Formula, Symmetry, Case, Method, Remark, Result
ScRuSi, Pnma, -, PBEsol + Boltzmann transport, the same calculation in r2SCAN missed its lab check; the mean free path is too short for Boltzmann transport to be reliable, ρ_ph along the a axis at 295 K 115 μΩ-cm; electron-phonon resistivity at 295 K along [010] 43.4 μΩ-cm; phonon-limited electrical resistivity along c at 295 K 66.8 μΩ-cm; direction-averaged phonon-limited resistivity at 295 K 64.3 μΩ-cm
δ-tungsten carbide, -, -, r²SCAN + Boltzmann transport, this method missed its lab check, ρ_ph along the a axis at 295 K 12.7 μΩ-cm; phonon-limited electrical resistivity along c at 295 K 12.5 μΩ-cm; direction-averaged phonon-limited resistivity at 295 K 12.6 μΩ-cm
L12 Al₃Lu, No. 221, -, PBEsol + Boltzmann transport, the same calculation in r2SCAN missed its lab check, electron-phonon resistivity ρ_e-ph at T = 295 K 7.37 μΩ-cm; electron-phonon resistivity ρ_e-ph at T = 373 K 9.59 μΩ-cm; electron-phonon resistivity ρ_e-ph at T = 673 K 17.7 μΩ-cm
LaMg₃, No. 225, -, r²SCAN + Boltzmann transport with electron-phonon scattering, this method missed its lab check, "electron-phonon resistivity ρ_e-ph at T = 295 K 19.9 μΩ-cm; electron mean free path λ at 295 K, from the ρλ product and the phonon-limited resistivity 8.75 nm"
SrSn, No. 63, "cell edges c, a, b in order of increasing length", PBEsol + Boltzmann transport with electron-phonon scattering, the same calculation in r2SCAN missed its lab check, "ρ_ph along the a axis at 295 K 39.4 μΩ-cm; electron-phonon resistivity at 295 K along [010] 82.8 μΩ-cm; phonon-limited electrical resistivity along c at 295 K 28.0 μΩ-cm; 295 K lattice-scattering resistivity ρ_ph (harmonic mean over the three principal axes) 41.0 μΩ-cm; electron mean free path λ at 295 K, from the ρλ product and the phonon-limited resistivity 7.63 nm"
Cu3Au-type VIr₃, -, -, r²SCAN + Boltzmann transport, this method missed its lab check, electron-phonon resistivity ρ_e-ph at T = 295 K 10.7 μΩ-cm; electron-phonon resistivity ρ_e-ph at T = 373 K 13.9 μΩ-cm; electron-phonon resistivity ρ_e-ph at T = 673 K 26.4 μΩ-cm
Li₂AuIn, No. 216, -, r²SCAN + Boltzmann transport, this method missed its lab check, electron-phonon resistivity ρ_e-ph at T = 295 K 8.93 μΩ-cm; electron-phonon resistivity ρ_e-ph at T = 373 K 11.5 μΩ-cm; electron-phonon resistivity ρ_e-ph at T = 673 K 21.2 μΩ-cm
B2 PdIn, -, -, RPBE + Boltzmann transport, the same calculation in r2SCAN missed its lab check, electron-phonon resistivity ρ_e-ph at T = 295 K 19.0 μΩ-cm; electron-phonon resistivity ρ_e-ph at T = 373 K 23.8 μΩ-cm; electron-phonon resistivity ρ_e-ph at T = 673 K 40.3 μΩ-cm
MgIn₃, No. 221, -, r²SCAN + Boltzmann transport with electron-phonon scattering, this method missed its lab check, "electron-phonon resistivity ρ_e-ph at T = 295 K 8.05 μΩ-cm; electron mean free path λ at 295 K, from the ρλ product and the phonon-limited resistivity 12.0 nm"
IrO₂ (iridium oxide), No. 136, -, PBEsol + Boltzmann transport, the same calculation in r2SCAN missed its lab check, ρ_ph along the a axis at 295 K 6.75 μΩ-cm; phonon-limited electrical resistivity along c at 295 K 10.8 μΩ-cm; direction-averaged phonon-limited resistivity at 295 K 7.71 μΩ-cm
D022 niobium trialuminide, -, Strukturbericht D0_22, r²SCAN with spin–orbit coupling + Boltzmann transport, the same calculation in r2SCAN missed its lab check, ρ_ph along the a axis at 295 K 26.1 μΩ-cm; phonon-limited electrical resistivity along c at 295 K 24.4 μΩ-cm; direction-averaged phonon-limited resistivity at 295 K 25.5 μΩ-cm
Mo2CoB2, Immm, -, PBEsol + Boltzmann transport, the same calculation in r2SCAN missed its lab check, ρ_ph along the a axis at 295 K 19.0 μΩ-cm; electron-phonon resistivity at 295 K along [010] 15.0 μΩ-cm; phonon-limited electrical resistivity along c at 295 K 24.6 μΩ-cm; direction-averaged phonon-limited resistivity at 295 K 18.8 μΩ-cm
ScNi₂In, No. 225, -, RPBE + Boltzmann transport with electron-phonon scattering, the same calculation in r2SCAN missed its lab check, "electron-phonon resistivity ρ_e-ph at T = 295 K 15.1 μΩ-cm; electron mean free path λ at 295 K, from the ρλ product and the phonon-limited resistivity 6.27 nm"
L12 Zr₃Al, -, -, RPBE + Boltzmann transport, the same calculation in r2SCAN missed its lab check, electron-phonon resistivity ρ_e-ph at T = 295 K 34.7 μΩ-cm; electron-phonon resistivity ρ_e-ph at T = 373 K 44.8 μΩ-cm; electron-phonon resistivity ρ_e-ph at T = 673 K 84.3 μΩ-cm
gamma-CuBe, -, -, RPBE + Boltzmann transport with electron-phonon scattering, the same calculation in r2SCAN missed its lab check, "electron-phonon resistivity ρ_e-ph at T = 295 K 4.41 μΩ-cm; electron mean free path λ at 295 K, from the ρλ product and the phonon-limited resistivity 14.9 nm"
TiNi₂Cu, No. 59, lattice constants a < c < b, r²SCAN + Boltzmann transport with electron-phonon scattering, this method missed its lab check, "ρ_ph along the a axis at 295 K 10.3 μΩ-cm; electron-phonon resistivity at 295 K along [010] 12.4 μΩ-cm; phonon-limited electrical resistivity along c at 295 K 27.8 μΩ-cm; 295 K lattice-scattering resistivity ρ_ph (harmonic mean over the three principal axes) 14.0 μΩ-cm; electron mean free path λ at 295 K, from the ρλ product and the phonon-limited resistivity 8.26 nm"